* initially bare W(110), then modified (added H: 10.6 per nm²), recoil ejection of WH from the surface, kick along the outward normal to the group WH as a whole with ligands that it shared with its neighbours, which has 10 W-W, 2 W-H and 2 H-W bonds to the surface and whose W lies 1.06 Å below the highest atom, 0.85 nm² cell at 0 K: r2SCAN meta-GGA pre-recoil average Bader net charge of the hydrogen atoms bonded to it -0.42 e, pre-recoil average Bader net charge of the tungsten atoms bonded to it 0.16 e